- monoclinic (P21/c) Hf0.5Zr0.5O2 with Pr on 18.8% of the cation sites and compensating vacancies on 4.69% of the O sites, stress-free, one quasi-random Hf13Zr13Pr6O61 cell: HSE06 on r2SCAN+rVV10 geometries (remark: not checked against measurements; the polar phase is strongly distorted; the monoclinic phase is strongly distorted) ΔE vs. Pca2_1 14.5 meV per formula unit
- antipolar orthorhombic (Pbca) ZrO2 with N on 3.12% of the anion sites and F on 3.12% of the anion sites, supercell of Zr32O60N2F2, σij = 0 for all components: DFT-LDA (remark: not checked against measurements) ΔE vs. Pca2_1 -14.0 meV per formula unit
- tetragonal (P42/nmc) HfO2 with Se on 3.12% of the anion sites, supercell of Hf32O62Se2, σij = 0 for all components: DFT (PBEsol) (remark: the same calculation in r2SCAN+rVV10 missed its lab check; the tetragonal cell is distorted, and is tetragonal only on average) ΔE vs. Pca2_1 37.7 meV per formula unit
- monoclinic (P21/c) HfO2 with Y on 3.12% of the cation sites and H on 1.56% of the anion sites, stress-free, one quasi-random Hf31YO63H cell: r2SCAN+rVV10 (remark: not checked against measurements) ΔE vs. Pca2_1 -40.5 meV per formula unit
- Sc,V:HfO2, orthorhombic Pbcn, 6.25% Sc + 6.25% V on cation sites, unstressed, disorder represented by a single Hf28Sc2V2O64 quasirandom cell: DFT (PBEsol) (remark: not checked against measurements) ΔE vs. Pca2_1 24.7 meV per formula unit
- monoclinic (P21/c) Hf0.5Zr0.5O2 where Ta occupies 12.5% of the cation sites and N occupies 6.25% of the anion sites, unstressed, disorder represented by a single Hf14Zr14Ta4O60N4 quasirandom cell: DFT-LDA (remark: not checked against measurements) ΔE vs. Pca2_1 -57.4 meV per formula unit
- monoclinic (P21/c) Hf0.5Zr0.5O2 where La occupies 3.12% of the cation sites and H occupies 1.56% of the anion sites, unstressed, disorder represented by a single Zr16Hf15LaO63H quasirandom cell: r2SCAN meta-GGA (remark: not checked against measurements) ΔE vs. Pca2_1 -41.3 meV per formula unit
- monoclinic ZrO2 (P21/c) alloyed with Ge and Ce at 3.12% and 3.12% of the metal sites, respectively, unstressed, disorder represented by a single Zr30GeCeO64 quasirandom cell: r2SCAN+rVV10 (remark: not checked against measurements) ΔE vs. Pca2_1 -24.2 meV per formula unit
- P42/nmc tetragonal ZrO2 containing 6.25% strontium and 12.5% niobium on the metal sites, unstressed, disorder represented by a single Zr26Nb4Sr2O64 quasirandom cell: HSE06 on r2SCAN+rVV10 geometries (remark: the same calculation in r2SCAN+rVV10 missed its lab check; the tetragonal cell is distorted, and is tetragonal only on average) ΔE vs. Pca2_1 -2.6 meV per formula unit
- monoclinic Hf0.5Zr0.5O2 (P21/c) alloyed with Zn and W at 6.25% and 6.25% of the metal sites, respectively, unstressed, disorder represented by a single Hf14Zr14Zn2W2O64 quasirandom cell: DFT (PBEsol) (remark: not checked against measurements) ΔE vs. Pca2_1 -50.3 meV per formula unit
- monoclinic (P21/c) ZrO2 with Al on 3.12% of the cation sites and Cl on 1.56% of the anion sites, stress-free, one quasi-random Zr31AlO63Cl cell: r2SCAN meta-GGA (remark: not checked against measurements) ΔE vs. Pca2_1 -47.0 meV per formula unit
- La-doped t-Hf0.5Zr0.5O2 (P42/nmc) with 6.25% cation substitution, 1.56% charge-compensating and 1.56% uncompensated O vacancies per O site, unstressed, disorder represented by a single Hf15Zr15La2O62 quasirandom cell: DFT-LDA (remark: the same calculation in r2SCAN+rVV10 missed its lab check; the tetragonal cell is distorted, and is tetragonal only on average) ΔE vs. Pca2_1 0.7 meV per formula unit
- m-HfO2 in P21/c co-substituted on the anion sublattice by N (1.56%) and H (1.56%), supercell of Hf32O62NH, σij = 0 for all components: r2SCAN meta-GGA (remark: not checked against measurements) ΔE vs. Pca2_1 -69.4 meV per formula unit
- antipolar orthorhombic (Pbca) Hf0.25Zr0.75O2 with Y on 6.25% of the cation sites and compensating vacancies on 1.56% of the O sites, stress-free, one quasi-random Zr23Hf7Y2O63 cell: DFT-LDA (remark: not checked against measurements) ΔE vs. Pca2_1 -10.3 meV per formula unit
- tetragonal P42/nmc Hf0.5Zr0.5O2 co-doped with Sc on 3.12% of cation sites and H on 1.56% of anion sites, unstressed, disorder represented by a single Zr16Hf15ScO63H quasirandom cell: DFT-LDA (remark: the same calculation in r2SCAN+rVV10 missed its lab check) ΔE vs. Pca2_1 36.1 meV per formula unit
- monoclinic HfO2 (P21/c) alloyed with Al and Mo at 6.25% and 3.12% of the metal sites, respectively, unstressed, disorder represented by a single Hf29Al2MoO64 quasirandom cell: DFT (PBEsol) (remark: not checked against measurements) ΔE vs. Pca2_1 -55.6 meV per formula unit
- antipolar Pbca phase of Hf0.75Zr0.25O2 with uncompensated oxygen vacancies at 6.25% of the oxygen sites, unstressed, disorder represented by a single Hf24Zr8O60 quasirandom cell: DFT-LDA (remark: not checked against measurements) ΔE vs. Pca2_1 -20.7 meV per formula unit
- antipolar Pbca phase of ZrO2 with Sr and Ta substituted on 6.25% and 12.5% of the cation sites, respectively, unstressed, disorder represented by a single Zr26Ta4Sr2O64 quasirandom cell: DFT-LDA (remark: not checked against measurements) ΔE vs. Pca2_1 -10.9 meV per formula unit
- charge-compensated Cr-doped tetragonal HfO2 (P42/nmc) with Cr on 12.5% of cation sites and vacancies on 3.12% of O sites, unstressed, disorder represented by a single Hf28Cr4O62 quasirandom cell: DFT-LDA (remark: the same calculation in r2SCAN+rVV10 missed its lab check; the tetragonal cell is distorted, and is tetragonal only on average) ΔE vs. Pca2_1 -3.4 meV per formula unit
- antipolar orthorhombic (Pbca) HfO2 with Y on 12.5% of the cation sites and compensating vacancies on 3.12% of the O sites, with the dopants filling adjacent cation planes in turn, normal to the polar phase's b axis, stress-free, Hf28Y4O62 cell: r2SCAN+rVV10 (remark: not checked against measurements) ΔE vs. Pca2_1 0.8 meV per formula unit
- P42/nmc tetragonal Hf0.5Zr0.5O2 containing 6.25% magnesium and 6.25% tungsten on the metal sites, unstressed, disorder represented by a single Hf14Zr14Mg2W2O64 quasirandom cell: HSE06 on r2SCAN+rVV10 geometries (remark: the same calculation in r2SCAN+rVV10 missed its lab check; the tetragonal cell is distorted, and is tetragonal only on average) ΔE vs. Pca2_1 15.2 meV per formula unit
- P42/nmc tetragonal ZrO2 containing 6.25% strontium and 6.25% molybdenum on the metal sites, unstressed, disorder represented by a single Zr28Sr2Mo2O64 quasirandom cell: DFT (PBEsol) (remark: the same calculation in r2SCAN+rVV10 missed its lab check) ΔE vs. Pca2_1 -26.6 meV per formula unit
- monoclinic (P21/c) ZrO2 with Ca on 6.25% of the cation sites and Ta on 12.5% of the cation sites, stress-free, one quasi-random Zr26Ta4Ca2O64 cell: DFT (PBEsol) (remark: not checked against measurements) ΔE vs. Pca2_1 -63.3 meV per formula unit
- (Sc, H)-codoped HfO2 in the antipolar Pbca structure (6.25% cation and 3.12% anion substitution, respectively), unstressed, disorder represented by a single Hf30Sc2O62H2 quasirandom cell: HSE06 on r2SCAN+rVV10 geometries (remark: not checked against measurements) ΔE vs. Pca2_1 -11.5 meV per formula unit